First-principles data

Ge2Te3 (C2) / HSE06 / calculated minimum direct band gap 1.23 eV
AlErFe (Amm2) / r2SCAN / average volume per atom 17.9 Å^3/atom
CuGaHg2S4 (I-4) / Boltzmann equation in r2SCAN+rVV10 / off-diagonal fraction κOD/κL at room temperature (BTE, r2SCAN) 11.91 % / max-to-min anisotropy ratio of the phonon thermal conductivity at room temperature from r²SCAN BTE calculations 1.21 / lowest principal lattice thermal conductivity at room temperature from the phonon Boltzmann equation with r2SCAN force constants 0.75 W m-1 K-1 / r2SCAN Boltzmann-equation mean phonon linewidth relative to frequency at room temperature 3.62 % / Tr(κL)/3 at room temperature from DFT (r2SCAN) and the Boltzmann transport equation 0.86 W m-1 K-1
Gd2TiO5 (Pnma) / r2SCAN+U, with HSE06's ε∞ / static εr 15.4
AsInTeZn (R3m) / strained cells' stresses (r2SCAN+rVV10) / longitudinal elastic modulus (AMSET input) 90 GPa
InGeS3 (P-31m) / r2SCAN+rVV10 / calculated band gap 1.44 eV
GeNi7 (Fm-3m) / PBEsol / magnetic moment 0.32 μB/atom
O12SbY6 (R-3) / Meep, on r2SCAN / 365 nm extinction ratio as a wire-grid polarizer 0.0 dB / TM transmittance of the wire-grid polarizer at 365 nm 96 %
LaFeSi (P4/nmm) / r2SCAN / max. atomic moment 2.42 μ_B / saturation magnetization 0.00 T / absolute value of the spin polarization at EF 0.00 % / magnetic energy difference ΔE = E_other − EFM (lowest-energy other order) -154 meV per magnetic atom
AgAsGa2Te2 (I-4m2) / HSE06 / calculated band gap 0.73 eV
SiTe4Zn2 (I-4) / HSE06 / calculated band gap 1.69 eV
Ba2ZnSb2 (Ibam), (120) surface / r2SCAN / surface energy γ 0.46 J/m²